| Formula | Symmetry | System | Method | Remark | Result |
|---|---|---|---|---|---|
| orthorhombic (Pca2_1) Hf0.5Zr0.5O2(001) ferroelectric capacitor with W(110) electrodes at zero bias | - | 8-cation-layer film, cation-ordered, strained bcc W electrodes matching the film, abrupt single domain, cubic fluorite taken as zero polarization, Mo in place of W in the top electrode's first plane | TASK on r2SCAN+rVV10 geometries | not checked against measurements | difference in average electron barrier height of the two interfaces (polarization up minus down) -0.30 eV |
| hydroxylated α-Al2O3(0001), with 15.3 bridging OH per nm² | - | Cl atom (bonded to W; accepting an H bond from O) of intact adsorbed WOCl4, coverage 0.73 per nm² | PBEsol ΔSCF on r2SCAN+rVV10 geometries | not checked against measurements; a bond of the surface opens | Cl 2p3/2 XPS chemical shift referenced to the Cl atom bonded to W in the free WOCl4 molecule -3.51 eV |
| amorphous C96H54 (a-C:H, [H] = 36 at.%) | - | reaction C=C + HCl → C(Cl)-CH of one molecule with one C=C bond, at one 1.34 Å bond picked for a low transition state, with the attacked C bonded to 3 C, and the double bond's other C to 1 H and 2 C at angles of 110° and 126° to the bond | r2SCAN on r2SCAN+rVV10 geometries | not checked against measurements; the glass is a bond-switching model | energy of the unreacted molecule adjacent to the bond vs. the isolated molecule and guest-free glass 0.00 eV |
| bilayer of MoSiGeN4 (N-Ge-N-Mo-N-Si-N from the bottom) on WSi2N4 midway between AbBcBbA BcCaCcB and AbBcBbA CaAbAaC stacking | - | stacking listed bottom to top, anions in uppercase, layers strained to a common in-plane lattice constant | DFT (LDA) | not checked against measurements | stacking energy relative to AbBcBbA BcCaCcB 13.61 meV per unit cell; van der Waals gap (distance between facing atomic planes) 3.037 Å; potential step (top vacuum minus bottom vacuum) 564.7 mV |
| ordered PbZr0.5Ti0.5O3 | R3m | Re_Ti | DFT-HSE06 | this charge state isn't settled | nearest-neighbor Re-O distance (charge state 0) 2.00 Å; Re off-site displacement, q = 0 0.12 Å; nearest-neighbor Re-O distance (charge state -1) 2.00 Å; Re off-site displacement, q = -1 0.13 Å |
| CH3CH2OH* → CH3CH2O* + H* on Ru(0001) with 1.3 2,4-dimethylpentadienyl ligands per nm² preadsorbed | - | 1.59 nm² cell, dmpd: 2,4-dimethylpentadienyl | harmonic transition-state theory on RPBE//rev-vdW-DF2 | - | log10 of the site-normalized backward rate constant in s⁻¹ at unit coverages, 300 °C 4.7 |
| AlAs (F-43m) with Si on 1.56% of the Al sites (3.4×10²⁰ cm⁻³) | - | periodic array of neutral dopants, at the undoped r2SCAN lattice, no spin-orbit coupling | LAK on r2SCAN geometries | not checked against measurements | free electrons per dopant 1 |
| reaction MoH2Cp2* → MoHCp2* + H* on Mo/N-terminated β-Mo2N(001) | - | - | harmonic transition-state theory on optB88-vdW//rev-vdW-DF2 | the same calculation in rev-vdW-DF2 missed its lab check on barriers; an adsorbate's ring lies on the surface, and has nearly left its metal; it probably has a faster way to split | log10(k_f/s⁻¹) at 200 °C 8.9; log10(k_f/s⁻¹) at 300 °C 9.7; log10(k_f/s⁻¹) at 400 °C 10.3; log10 of the site-normalized backward rate constant in s⁻¹ at unit coverages, 300 °C 10.9 |
| pseudomorphic Al0.25Ga0.75As/GaAs(001) | - | added Ga atom (bonded to 3 Ga at 2.37 to 2.38 Å and 1 Al at 2.39 Å; 5.0 Å into the Al0.25Ga0.75As from the interface) at Ga on As's site (charge -2; 5.0 Å into the Al0.25Ga0.75As from the interface) in a stack | HSE06 ΔSCF | atoms' shifts narrowly missed their lab check; one small model of the interface; the alloy is an ordered stand-in; includes this model's interface dipole | Ga 2p core-level shift (CLS) from the mean binding energy inside the GaAs in the absence of the defect -2.62 eV |
| adsorbed-state conversion of Hf(NH2)F into Hf(HF)(NH) on (100)-oriented HfN with hafnium/nitrogen surface termination | - | - | r2SCAN+rVV10//rev-vdW-DF2 | the same calculation in rev-vdW-DF2 missed its lab check; the path's real top is probably higher; probably too high; only an estimate, as no saddle converged; a reactant or product has no intact minimum | activation energy from the adsorbed reactant 3.00 eV |
| amorphous InGaZnO4 cooled from the melt at 270 K/ps | - | Ga atom (bonded to 4 O; 3.37 Å from the defect) at interstitial H (charge +1; as a hydroxyl; nearest metals Zn at 2.3 Å, Zn at 2.5 Å, Ga at 2.7 Å, Ga at 3.0 Å and In at 3.0 Å) | LAK on r2SCAN geometries | such values missed their lab check; a learned potential made the glass | ⁷¹Ga quadrupole coupling constant (C_Q) -17.2 MHz |
| gas-phase reaction of VOCl3 with HN(CH3)2 giving VO(N(CH3)2)Cl2 and HCl | - | - | ωB97M-V//ωB97X-D3(BJ) | this method missed its lab check on activation energies | enthalpy barrier at 298 K with respect to the free reactants on the singlet potential energy surface 36.0 kJ mol⁻¹ |
| amorphous In2O3 | - | O atom (bonded to 4 In at 2.13 to 2.30 Å), defect-free, quenched sample 6 | r2SCAN with semicore states | such values missed their lab check; a learned potential made the glass | ¹⁷O quadrupolar coupling constant C_Q 2.69 MHz |
| wurtzite AlN | P63mc | Si on Al's site next to Si on Al's site, charge 0, atom: N with 1 Si at 1.71 Å and 2 Al at 1.86 Å, 1.7 Å from the defect | HSE06 ΔSCF on r2SCAN geometries | such values missed their lab check | binding-energy shift of the N 1s photoemission peak from its position in the defect-free material -0.49 eV |
| (2×1)-reconstructed Si(100) surface with each dimer atom capped by a single H | - | etch step (*Si)2SiBr2 + Br2(g) → (*Si)SiBr3 + *SiBr (Br2 breaking the Si-Si back bond; once the site has reacted with 1 HBr), supercell cross-section 1.18 nm² | HSE06-D3(BJ)//r2SCAN+rVV10 | not checked against measurements | binding energy of the reactant to the surface (negative if bound) -0.46 eV; relative energy of the product (separated reactants = 0) -1.13 eV; energy of reaction from isolated reactants to product at the most favorable site sampled -1.47 eV |
| c-BN | - | C_N-V_B complex, charge 0, spin 1, about C3v symmetry, nucleus: N with 3 B at 1.53 Å, with the most spin, mean of 3 alike | DFT-HSE06 | - | ¹⁴N Fermi contact hyperfine constant 25.4 MHz; nitrogen-14 anisotropic hyperfine parameter (A∥ − a)/2 15.1 MHz; quadrupolar coupling constant C_Q for nitrogen-14 2.22 MHz; asymmetry parameter of the electric-field-gradient (EFG) tensor 0.02; spin density integrated over the atom's Voronoi cell 0.566 electrons; atomic s spin population ρ_s (PAW sphere) 0.025 electrons |
| zinc blende InP | F-43m | Au_In, charge +1, spin 3/2, about Td symmetry, nucleus: P with 1 Au at 2.45 Å and 3 In at 2.58 Å, 2.45 Å from the atom with the most spin, mean of 4 alike | DFT-HSE06 | the ground state is unsure; the isotropic part lacks core polarization | isotropic hfcc a(³¹P) 54.1 MHz; axial hyperfine parameter b of phosphorus-31 (with A∥ = a + 2b) 29.7 MHz |
| amorphous In-Ga-Zn oxide (In:Ga:Zn = 5:1:6) | - | Zn atom (bonded to 4 O; 2.21 Å from the defect) at an O vacancy holding two H (charge 0; as two H on metals; the missing O was bonded to 4 Zn; nearest metals Zn at 1.9 Å, Zn at 1.9 Å, Zn at 1.9 Å, Zn at 2.2 Å and Ga at 3.5 Å) | LAK on r2SCAN geometries | such values missed their lab check; a learned potential made the glass | electric quadrupole interaction constant C_Q(⁶⁷Zn) 36.1 MHz |
| a-SiC:H with 42 at.% H (modeled as Si40C44H60) | - | reaction Si-Si + H2S → Si-SH + H-Si of one molecule with one Si-Si bond, one representative reaction site, Si(a)–Si(b) = 2.39 Å, attacked Si(a) bonded to 1 H, 2 C, 1 Si, leaving Si(b) bonded to 2 C, 2 Si, ∠Si(a)–Si(b)–X = 95°, 115°, 130° | r2SCAN on r2SCAN+rVV10 geometries | not checked against measurements; the glass is a bond-switching model | energy of the unreacted molecule adjacent to the bond vs. the isolated molecule and guest-free glass 0.69 eV |
| amorphous gallium zinc oxide with an atomic Ga:Zn ratio of 1:1 | - | O atom (bonded to 2 Ga and 1 Zn; to 2 Ga and 2 Zn without the defect; 2.72 Å from the defect) at an O vacancy (charge 0; the missing O was bonded to 4 Zn; nearest metals Zn at 1.8 Å, Zn at 1.8 Å, Zn at 1.9 Å, Zn at 3.0 Å and Ga at 3.3 Å) | DFT-r2SCAN | such values missed their lab check; a learned potential made the glass | ¹⁷O quadrupolar coupling constant C_Q -3.41 MHz; EFG tensor asymmetry 0.67 |
| gaseous Sc(NH2)(NEtMe)2 | - | name: amidobis(ethylmethylamido)scandium | G0W0@ωB97X-D3(BJ)//ωB97X-D3(BJ) | not checked against measurements | binding energy of occupied level 19 counted down from the HOMO, degenerate levels counted once 21.2 eV; binding energy of occupied level 20 counted down from the HOMO, degenerate levels counted once 23.7 eV; binding energy of occupied level 21 counted down from the HOMO, degenerate levels counted once 24.9 eV; binding energy of occupied level 22 counted down from the HOMO, degenerate levels counted once 26.7 eV; binding energy of occupied level 23 counted down from the HOMO, degenerate levels counted once 37.5 eV |
| elementary step SiCl4* → SiCl3* + Cl* on RuSi(110) (CsCl structure, Ru/Si termination) precovered with 14.4 Si nm⁻² | - | cell cross-section 0.97 nm^2 | rev-vdW-DF2 | DFT didn't follow the whole path | transition-state Si–Cl bond length for the bond being broken 2.19 Å; imaginary frequency of the transition state (magnitude, rigid slab) 7 cm⁻¹; net adsorbate charge at the transition state from Bader analysis -0.47 e; ZPE correction to E_a,fwd -0.03 eV |
| PtO(cod)* to Pt(cod)* + O* conversion on the (111) surface of platinum | - | cod: 1,5-cyclooctadiene | RPBE//rev-vdW-DF2 | this method puts whole depositions too far uphill | reaction energy relative to isolated adsorbed species, without coadsorbate interactions -0.45 eV |
| C | Fd-3m | N_C-Si_C complex, charge 0, spin 1/2, about Cs symmetry, nucleus: C with 4 C at 1.48 to 1.55 Å, 1.48 Å from the atom with the most spin, mean of 2 alike | r2SCAN on HSE06 geometries | - | spin density integrated over the atom's Voronoi cell -0.006 electrons |
| restructured clean β-Ga2O3(010) after a surface uptake of 10.2 HCl nm⁻² | - | 1.37 nm^2 surface supercell | r2SCAN+rVV10 | a rebuilt layer, which a real surface needn't reach | mean net atomic charge (Bader) after modification, surface Ga with 1 added Cl neighbours 1.95 e; mean bond distance from surface Ga carrying 1 added Cl to its back-bonded O neighbors, intact bonds, after modification 1.963 Å |
| Ru(EtCp)2 adsorbed on bare θ-TaN(0001), ending in Ta | - | not dissociated, surface concentration 1.12E14 cm-2 | r2SCAN+rVV10 | the program warned about an electronic state; partly dissociated, with a bond stretched by over 18%; the surface is metastable, as it has a lower form | ΔΦ_ads -1.80 eV |
| a-In–Ga–Zn–O with cation ratio In:Ga:Zn = 1:2:1 | - | O atom (bonded to 1 In, 1 Ga and 1 Zn; 3.72 Å from the defect) at interstitial H (charge +1; as a hydroxyl; nearest metals Ga at 2.4 Å, Ga at 2.5 Å, Zn at 2.9 Å, In at 3.1 Å and Ga at 3.2 Å) | HSE06 on r2SCAN geometries | such values missed their lab check; a learned potential made the glass | ¹⁷O quadrupolar coupling constant C_Q 6.36 MHz |
| amorphous indium zinc oxide with an atomic In:Zn ratio of 5:1 | - | In atom (bonded to 6 O; 3.86 Å from the defect) at an O vacancy holding one H (charge -1; as H on metal; the missing O was bonded to 3 In; nearest metals In at 1.8 Å, In at 2.1 Å, In at 2.4 Å, In at 3.4 Å and In at 3.6 Å) | LAK on r2SCAN geometries | such values missed their lab check, which had only other elements; a learned potential made the glass; it may ionize in a larger cell; metals trap two of the electrons, and in HSE06 such forms are almost never as stable as charge +1 | ¹¹⁵In quadrupolar coupling constant C_Q 235 MHz |
| reaction Ru(chd)(CO)3(g) + AlH(CH3)2(g) → RuAl(s) + 1/2 chd(g) + 1/2 C6H6(g) + 3 CO(g) + 2 CH4(g) | - | chd: 1,3-cyclohexadiene | ωB97M-V with measured sublimation enthalpies and rev-vdW-DF2's formation energy of the solid | this method missed its lab check | ΔH(298 K) of reaction -1.61 eV |
| 2H-WSe2 | P63/mmc | Cl on Se's site next to interstitial H, 2H polytype, at the measured lattice, charge -1, Cs symmetry, local vibrational mode: the 2nd highest of 3 | DFT-HSE06 | - | harmonic vibrational frequency 1293 cm⁻¹ |
| additional N atom in a-Mo2C | - | zero-point energy omitted, average of the model structures | DFT-r2SCAN | not checked against measurements; a saddle's energy may be too low, if the glass itself settled; a cell of the glass isn't fully settled; the settled glass's own saddles weren't calculated, which makes the barrier unsure; for H in metallic glasses such barriers are mostly above the measured ones; a learned potential made the glass | E_a for permeation from N2(g) per atom 1.23 eV |
| ZrN | Fm-3m | in tension along [211], other stresses relaxed | DFT-r2SCAN | - | tensile modulus at low strain 357 GPa |